First-principles data

Task: estimate the r²SCAN+rVV10 result for Cs2SnS4 (space group C2/m).
Answer: m*h,b 0.42 m0, a-axis hole mass mh,a 3.5 m0 and effective hole mass along the ab-plane normal 37 m0

Q: What does r²SCAN+rVV10 give for TlCaLaBr6 (space group P-31c)?
A: The effective mass of holes in the a–b plane is 0.80 m0 and the mh* along c is 0.84 m0.

Task: estimate the r2SCAN meta-GGA result for Li4ScOsO6 (space group C2).
Answer: effective hole mass along a direction 8° from the a axis 4.0 m0, m*h,b 7.5 m0 and mh at 8° to the (001) plane normal 7.8 m0

Task: estimate the r2SCAN meta-GGA result for SrVAsO6 (space group P-31c).
Answer: effective mass of holes in the a–b plane 5.6 m0 and mh* along c 4.5 m0

Task: estimate the r²SCAN+rVV10 result for AgPuH2Br8 (space group P-1).
Answer: effective hole mass 3° away from the [101] direction 0.83 m0, m*h,b 2.4 m0 and effective hole mass 7° away from the [10−1] direction 23 m0

Q: What does r²SCAN+rVV10 give for TiC2N6H12F6 (space group C2/m)?
A: The m*h,b is 1.4 m0 and the mh* along c is 2.1 m0.

Task: estimate the r²SCAN+rVV10 result for RbAgS (space group Cmcm).
Answer: mh* along c 0.79 m0, a-axis hole mass mh,a 1.1 m0 and m*h,b 3.5 m0

Q: What does r²SCAN+U give for ScInW2O8 (space group P-3m1)?
A: The mh* along c is 1.8 m0.

Task: estimate the r²SCAN+rVV10 result for C8H7KO2Se (space group P21/c).
Answer: m*h,b 4.8 m0, mh at 2° to the (001) plane normal 6.6 m0 and effective hole mass along a direction 2° from the a axis 9.0 m0

Q: What does r2SCAN meta-GGA give for Rb3Tb2YO6 (space group C2/m)?
A: The effective hole mass along a direction 4° from the a axis is 1.9 m0, the m*h,b is 2.2 m0 and the mh at 4° to the (001) plane normal is 3.5 m0.

Q: What does r²SCAN+rVV10 give for AgGaIBr3 (space group P1)?
A: The effective hole mass 11° away from the [1−10] direction is 1.0 m0, the effective hole mass 19° away from the [111] direction is 2.6 m0 and the effective hole mass 8° away from the [11−1] direction is 6.2 m0.

Q: What does r2SCAN meta-GGA give for PmP3O9 (space group Cc)?
A: The valence-band hole effective mass at an angle of 2° to c is 4.7 m0, the effective hole mass along a direction tilted 2° from the normal to the b–c plane is 12 m0 and the m*h,b is 23 m0.

Q: What does r²SCAN+rVV10 give for Na3TlIn2Br6 (space group C2/m)?
A: The effective hole mass 19° away from the [10−1] direction is 0.40 m0, the effective hole mass 23° away from the [101] direction is 2.1 m0 and the m*h,b is 3.2 m0.

Q: What does r²SCAN+rVV10 give for C9H8BrN3O (space group P-1)?
A: The effective hole mass 25° away from the [10−1] direction is 14 m0, the effective hole mass 34° away from the [1−11] direction is 17 m0 and the effective hole mass 29° away from the [111] direction is 24 m0.

Q: What does r2SCAN meta-GGA give for TlNpWO6 (space group C2/m)?
A: The mh at 18° to the (001) plane normal is 0.94 m0 and the m*h,b is 6.5 m0.

Task: estimate the r²SCAN+rVV10 result for CaPb2SnBr8 (space group P2/m).
Answer: m*h,b 0.63 m0, effective hole mass 15° away from the [101] direction 0.80 m0 and effective hole mass 18° away from the [10−1] direction 2.7 m0